{"formula": "NaBi4S7", "sg": "R-3m", "xc": "r²SCAN+rVV10", "remark": "the magnetic order is undecided", "largest atomic magnetic moment [μB]": 0.18, "magnetization [T]": 0.03, "Fermi-level spin polarization magnitude [%]": 28, "FM stabilisation energy against the most favourable competing order [meV per magnetic atom]": 0.0}